DFT results

compound	space group	method	B0 [GPa]
vanadium boride (VB₃)	C2/m, #12	PBEsol	279
Cd₃BeTe₂Se₂	Cmm2, #35	r²SCAN	50
Mg₂Pd₅Au₅ intermetallic	C2/m, #12	SevenNet-l3i5 (machine-learned potential)	128
InAu3Sn	Pmmn	PET-OMat-S (machine-learned potential)	69
Zn₆S₂SeTe₃	Cm, #8	PET-OMat-S (machine-learned potential)	50
V₆CrMo₃Al₂ intermetallic	I4mm, #107	SevenNet-l3i5 (machine-learned potential)	190
hafnium molybdenum nitride (HfMoN₂)	P-6m2, #187	HSE06	262
NbRb₃SeSTe₂	Cm, #8	HISS	13